Calculated properties

C9H12Cl2N4 (space group P-1, #2)
functional: r2SCAN+rVV10
elastic tensor component C24: 1.8 GPa
elastic tensor component C25: 0.2 GPa
elastic tensor component C26: 0.3 GPa
elastic tensor component C34: 6.7 GPa
elastic tensor component C35: -1.9 GPa
elastic tensor component C36: -2.5 GPa

BaCu(PO4)F (space group P212121, #19)
functional: r²SCAN
elastic tensor component C44: 49.9 GPa
elastic tensor component C55: 44.0 GPa
elastic tensor component C66: 30.6 GPa

intermetallic YRh5In4 (space group P4/mmm, #123)
functional: r²SCAN
remark: elastically unstable
elastic tensor component C11: 143 GPa
elastic tensor component C12: 201 GPa
elastic tensor component C13: 123 GPa
elastic tensor component C33: 233 GPa
elastic tensor component C44: 70.8 GPa
elastic tensor component C66: 80.9 GPa

intermetallic Sc5Ir4Pd (space group P4/mmm, #123)
functional: r²SCAN
elastic tensor component C11: 279 GPa
elastic tensor component C12: 89.1 GPa
elastic tensor component C13: 125 GPa
elastic tensor component C33: 232 GPa
elastic tensor component C44: 75.8 GPa
elastic tensor component C66: 69.7 GPa